Calculations on WN (P63/mmc) (+0.75% uniaxial strain along [1-100]) with DFT-PBE yield an average lateral strain of -0.184 %.

Calculations on ZnMnOS (P3m1) (-1.5% uniaxial strain along [0001]) with SevenNet-l3i5 (machine-learned potential) (remark: without LO-TO splitting) yield a highest-frequency Γ mode without LO–TO splitting of 408 cm⁻¹.

Calculations on Hf2Ba2Se3Te3 (P-6m2) (at 3 GPa) with DFT-PBE yield an a of 7.368 angstrom, a unit cell dimension c of 6.361 angstrom, a ρ of 6.947 g/cm3, a mean distance to the closest neighbouring atom of 2.921 angstrom, a shortest center-to-vertex distance in the Hf coordination polyhedron of 2.664 angstrom and a largest Hf–ligand distance in the first coordination shell of 3.318 angstrom.

With PET-OMat-S (machine-learned potential), we obtain for Pt6GeIn (P4/mmm) (at 1.5 GPa) a V/N of 15.9 Å³ per atom.

Calculations on SnGa (Imm2) with DFT-PBE yield a V/N of 23.9 Å³ per atom.

With DFT-PBE, we obtain for Ti2BiNaO6 (P4mm) (remark: doubtful: it relaxed to a cell whose proportions differ from the given one's by over 8%) an E_f of -2.43 eV atom⁻¹.

With GFN1-xTB (tight binding), we obtain for Mo2WTaS8 (Pmm2) (+1.6% uniaxial strain along [001]) a density of states N(E) averaged over approximately E_F ± 0.4 eV of 0.306 states/eV per atom, a strain energy of 2.141 meV atom⁻¹ and a uniaxial stress σ (positive in tension) of 2.460 GPa.

With r²SCAN+D3(BJ), we obtain for TaSnS4 (P3m1) a ρ of 5.556 g/cm3, a mean distance to the closest neighbouring atom of 2.512 angstrom, an a of 3.517 angstrom, a unit cell dimension c of 11.94 angstrom and an average Ta-site bond length (6 nearest neighbors) of 2.495 angstrom.

Calculations on Cd3Zn2Mg3Se8 (Pm) (on the lattice of Mg3Zn2Cd3S8) with DFT (LDA) yield a hole effective mass m_h* harmonically averaged over directions of 0.620 m_0.

With MACE-MPA-0 (machine-learned potential), we obtain for Ga2BAs3 (P3m1) a V/N of 20.5 Å³ per atom.

Calculations on AlMn2Sb (P21) with DFT-PBEsol yield a magnetic moment of 1.04 μ_B/atom.

Calculations on RuNiTi2 (P4/mmm) (at 6 GPa) with vdW-DF yield a density of states N(E) averaged over approximately E_F ± 0.2 eV of 1.014 states/eV per atom.